compound, space group, case, functional, remark, result
"SiO₂(101) (α-cristobalite, 4.9 single silanols/nm²)", -, "reaction O-H* + La(iPrCp)3 → O-La(iPrCp)2* + iPrCpH (first ligand exchange), 1.63 nm² cell", rev-vdW-DF2//r²SCAN+rVV10, r2SCAN+rVV10 missed its lab check on barriers; crowded by its periodic images, activation barrier (from the adsorbed state) 0.59 eV; transition-state energy (relative to the separated reactants) -0.99 eV; reverse barrier (from the adsorbed products) 0.52 eV
nitrided SiO₂ on the (0001) and (000-1) faces of 4H-SiC, -, C atom (bonded to 1 H at 1.09 Å and 3 Si at 1.98 to 2.02 Å; 4.5 Å from the defect's centre; 0.5 Å into the amorphous SiO2 from the interface at the Si face (0001) of 4H-SiC) at an O vacancy with added 2 H (charge 0; 1.3 Å into the amorphous SiO2 from the interface at the Si face (0001) of 4H-SiC) in a stack, HSE06, one small model of the interface, intrinsic-atomic-orbital (IAO) charge of C (ground state) -0.79 e
reduction [TiF₂(OH)₃(H₂O)]⁻ + H⁺ + e⁻ = [TiF₂(OH)₂(H₂O)₂]⁻ in aqueous solution, -, -, ωB97M-V/C-PCM//B3LYP-D4 with no outer waters, the same calculation in ωB97M-V/SMD missed its lab check, standard reduction potential vs SHE -0.46 V
"amorphous mixed oxide of indium, gallium and zinc in the atomic proportions 4:1:1", -, "In atom (bonded to 6 O at 2.11 to 2.47 Å), defect-free, quenched sample 7", LAK on r²SCAN geometries, "such values missed their lab check, which had only other elements; a learned potential made the glass", quadrupole coupling C_Q of ¹¹⁵In 169 MHz
amorphous In-Ga oxide (In:Ga = 1:5), -, "Ga atom (bonded to 4 O; 3.10 Å from the defect) at an O vacancy holding one H (charge +1; as H on metal; the missing O was bonded to 1 In and 2 Ga; nearest metals Ga at 1.7 Å, In at 2.1 Å, Ga at 2.3 Å, Ga at 3.2 Å and Ga at 3.4 Å)", HSE06 on r²SCAN geometries, such values missed their lab check; a learned potential made the glass, quadrupole coupling C_Q of ⁷¹Ga 11.9 MHz
cubic tungsten mononitride, Pm3̄m, "O bound to the W vacancy, O next to 3 W, host N displaced off the lattice sites, including the vacancy's formation, O taken from O2 gas, removed W referred to the pure element", r2SCAN, not checked against measurements, solution energy (without zero-point energy) -0.42 eV; solution energy (with zero-point energy) -0.39 eV
"amorphous mixed oxide of indium, gallium and zinc in the atomic proportions 3:1:2", -, "O atom (bonded to 1 In and 2 Ga; 2.83 Å from the defect) at an O vacancy with one H 2.8 Å away (charge -1; as H on metal; the missing O was bonded to 2 In, 1 Ga and 1 Zn; the metals nearest to the vacant site are In at 1.5 Å, In at 2.1 Å, Zn at 2.2 Å, Ga at 2.2 Å and Ga at 3.4 Å)", r2SCAN, "not checked against measurements; a learned potential made the glass; metals trap two of the electrons, and in HSE06 such forms are almost never as stable as charge +1; without the cell's charged background, about 0.2 eV higher per unit of positive charge; with the core hole its sign may differ", initial-state O 1s binding-energy shift (relative to its element's mean in the defect-free film) 0.14 eV; initial-state O 1s binding-energy shift (relative to the same atom without the defect) -0.05 eV
otherwise saturated Cl/Si(001)-(2×1) surface, -, "reaction I* + H* → HI(g) (recombinative desorption) at the two atoms of one dimer (Si-I and Si-H), 2.36 nm² cell", r²SCAN+rVV10, the saddle may be that of another motion, "change in the cell's outward dipole (at the transition state, from the surface before the step) 0.35 e Å; Hirshfeld charge of the reacting I atom (at the transition state) 0.25 e; Hirshfeld charge of the reacting H atom (at the transition state) 0.07 e"
HfZrO4, Pc, "C on O's site next to Si on Hf's site, polar orthorhombic phase, Hf and Zr in alternate (001) planes, charge -2, at a 4-fold site of O, C1 symmetry", PBEsol at r²SCAN's lattice, the structure may be metastable in r2SCAN, mean distance from Si to 3 O neighbours (for the defect's Si) 1.706 Å; bond length C-Si (at the defect) 1.824 Å
OH-functionalized amorphous InGaZnO₄ (6.9 groups/nm²), -, "reaction O-H* + InCl3 → O-InCl2* + HCl (first ligand exchange), 1.16 nm² cell", transition-state theory on r²SCAN+rVV10, "this method missed its lab check on barriers; a lower path may exist; a more strongly bound state lies off this path; one patch of a glass that a learned potential made; the gas binds more strongly elsewhere, from where a barrier would be higher; the products lie above the transition state", "log10 of the rate constant of crossing the barrier in s⁻¹ (from the adsorbed state, 100 °C) -4.6; log10 of the rate constant of crossing the barrier in s⁻¹ (from the adsorbed state, 200 °C) -0.7; log10 of the rate constant of crossing the barrier in s⁻¹ (from the adsorbed state, 300 °C) 1.9; log10 of the rate constant of crossing the barrier in s⁻¹ (from the adsorbed state, 400 °C) 3.7"
HCO adsorbed on Ir(211) precovered with 1.6 (EtCp) per nm², -, 1.82 nm² cell, rev-vdW-DF2, this method missed its lab check on clean surfaces, "formation energy (against CH4(g), H2O(g) and H2(g)) 0.65 eV"
LiNbO3-type lithium tantalate, -, Pd dopant on a Li site, HSE06, less sure for a partly filled d or f shell; the host's gap is unsure, transition level above valence band (+1/0) 3.45 eV; transition level below conduction band (+1/0) 1.97 eV; transition level above valence band (0/-1) 3.86 eV; transition level below conduction band (0/-1) 1.57 eV
cubic palladium, Fm3̄m, "interstitial F (Fᵢ) diffusion, under 1 bar of F2, as if the solution stayed dilute and no compound formed", RPBE + harmonic transition-state theory on rescaled r²SCAN geometries and vibrations, "not checked against measurements; run without spin, though r2SCAN would give the crystal moments", log10 of the permeability in atoms/(m s) (100 °C) -2.8; log10 of the permeability in atoms/(m s) (400 °C) 6.8; log10 of the permeability in atoms/(m s) (800 °C) 11.3
reaction Rh(C2H4)2(Cp)* + O* → Rh(cyclo[CCHCHCHCH])(C2H4)2* + OH* on Rh(100), -, -, rev-vdW-DF2, -, C-H distance in the transition state (breaking bond) 1.52 Å; H-O distance in the transition state (forming bond) 1.13 Å; magnitude of the transition state's imaginary frequency (rigid slab) 749 cm-1; net Bader charge on the adsorbate in the transition state -0.96 e; zero-point correction to the forward barrier -0.13 eV
V_Si defect near SiO₂-covered Si(001) (model 3), -, "0.5 Å into the Si from interface 1, at a site bonded to 4 Si, Fermi level at the VBM of Si, against Si", HSE06, one site in one model; not checked against measurements, formation energy (charge -1) 2.55 eV
wet-etch step in which HF in water breaks the Zr-O bond of the ZrO₂ cluster model Zr(OH)₃-OZr(OH)₃, -, "1 further explicit water, etchant at 1 mol/L, a path on which the metal first binds the new group", r²SCAN-D4/SMD//B3LYP-D4, "this method missed its lab check; no saddle was found, so a constrained structure stands in for it; includes the metal's uptake of water; the metal may hold too few waters; forms with a further bridge, which can be much lower, were left out", "Gibbs energy of the third transition state relative to the separated reactants (Zr-O breaks, 25 °C) -22.3 kJ/mol"
penetration of atomic nitrogen into the aluminum-terminated (110) surface of Al₃Ti, -, "the most weakly bound atom of an adsorbed layer of 10.0 N atoms/nm² (7 per cell), with the others left on the surface, from its most stable site on the surface to that up to 2.15 Å deep", r²SCAN+rVV10 on rescaled rev-vdW-DF2 geometries, "not checked against measurements; the layer reconstructs the surface, and other reconstructions may be lower; metastable, as a structure with a displaced host atom lies over 1 eV lower; the highest saddle may be that of a move along the surface; the saddle leads to a state with a displaced host atom; not the effective barrier, as the route passes a lower minimum that would trap the atom", energy of the saddle point relative to the starting site (without zero-point energy) 0.32 eV
4H-SiC, P63mc, "B on C's site next to Cl on C's site, 4H polytype, charge -2, C1 symmetry, atom: the defect's B, with 4 Si as neighbours", r2SCAN, -, "single-atom (Einstein) wavenumber (stiffest axis, with all other atoms held) 876 cm-1; single-atom (Einstein) wavenumber (middle axis, with all other atoms held) 817 cm-1; single-atom (Einstein) wavenumber (softest axis, with all other atoms held) 768 cm-1"
"As substituting for Si at the coincidence NiSi₂–TiN interface (Si-terminated NiSi₂(111), Ti-terminated TiN(111))", -, "one solute atom per 0.88 nm², matched at 7:12 surface cells, rotated by 10.9°, TiN strained by -2.8% and -2.8%", PBEsol, "the same calculation in r2SCAN missed its lab check; an idealized interface, with no sites tried inside the TiN; the conductor would break within itself first", Rice-Wang change in the work of separation per solute atom (negative if embrittling) (solute on the NiSi2 fracture surface) -0.38 eV
baddeleyite-type hafnia, -, "pair made of a vacant Hf site and a vacant O site, on the O site with 3 Hf neighbours at a mean 2.08 Å, net spin 0 μB at charge -2 and 1 μB at charge -3, in a metastable form at charge -2", DD-r²SCAN, the host also self-traps holes; such values missed their lab check, emission width at 0 K (hole capture at charge -3) 0.52 eV
wurtzite aluminum nitride, P6₃mc, "pair made of a Ti dopant on an Al site and H in an interstitial position, charge +1, spin 1/2, about Cs symmetry, nucleus: Ti with 4 N at 1.94 to 2.14 Å, part of the defect and with the most spin", HSE06, not checked against measurements; this charge is never the stable one, quadrupole coupling eQVzz/h of ⁴⁷Ti -32.5 MHz; field-gradient asymmetry η 0.22
Ga substituting for As near the interface of Al₂O₃ with As-terminated GaAs(001), -, "1.5 Å into the GaAs from interface 2, the lower As-terminated (001) face of GaAs against Al2O3, at a site bonded to 1 Al + 1 As + 2 Ga", HSE06, one site in one model; includes a wider rearrangement of the stack; this method missed its lab check, transition level above valence band of GaAs (0/-1) 0.68 eV; transition level below conduction band of GaAs (0/-1) 0.57 eV; transition level above valence band of amorphous Al2O3 (0/-1) 4.33 eV; transition level below conduction band of amorphous Al2O3 (0/-1) 1.11 eV
an antiparallel bilayer of H-WTe2 on GaS sliding from AbbA BaB to AbbA CbC stacking, -, "sites lettered from the bottom, anions in capitals, strained to a common lattice", LDA, not checked against measurements, lattice constant 3.503 Å; change in the electrostatic potential step (vacuum above minus below) -10.4 mV; switchable 2D polarization (half the magnitude of the change in the vertical dipole per area) 0.046 pC/m; sliding barrier (out of AbbA BaB stacking) 28.46 meV per unit cell; sliding barrier per area (out of AbbA BaB stacking) 2.678 meV/Å²; sliding barrier (out of AbbA CbC stacking) 5.21 meV per unit cell
"amorphous mixed oxide of indium, gallium and zinc in the atomic proportions 3:2:1", -, "Ga atom (bonded to 5 O; 3.72 Å from the defect) at interstitial H (charge +1; as a hydroxyl; nearest metals Ga at 2.5 Å, In at 2.6 Å, In at 2.8 Å, In at 3.1 Å and In at 3.3 Å)", LAK on r²SCAN geometries, such values missed their lab check; a learned potential made the glass, quadrupole coupling C_Q of ⁷¹Ga 18.3 MHz